First-principles data

a free-standing (001) film of 6 cation layers cut from polar orthorhombic (Pca21) HfO2, polar axis c, with 1 H2O taken up on each face and 1 × (H⁺ taken off on the positive face and H⁺ added on the negative face) per 26 Å² cell by LDA on r2SCAN+rVV10 geometries (remark: not checked against measurements; rough, as the bare film leaves this phase) => energy change from the bare film (per cell, taking up H2O, negative if favorable) -3.755 eV
a free-standing (001) film of 6 cation layers cut from polar orthorhombic (Pca21) ZrO2, polar axis c, with 1 × (O replaced by NH) on each face per 27 Å² cell, faces named by its polarization as cut by r2SCAN+rVV10 (remark: not checked against measurements; the film left that phase as it relaxed, and what it became depends on the search; rough, as the bare film leaves this phase) => energy change from the bare film (per O replaced by NH, taking up NH3 and giving off H2O, negative if favorable) 0.863 eV
free-standing Hf$_{0.5}$Zr$_{0.5}$O$_{2}$ slab (parent phase: polar orthorhombic Pca21, orientation: (011), cation layers: 8), polar axis c, Hf and Zr in alternate planes, with 1 × (NH2⁻ added on the positive face and H⁺ added on the negative face) per 37 Å² cell by r2SCAN on r2SCAN+rVV10 geometries (remark: not checked against measurements; rough, as the bare film leaves this phase) => energy change from the bare film (per pair of charges put on the faces, taking up NH3, negative if favorable) -0.399 eV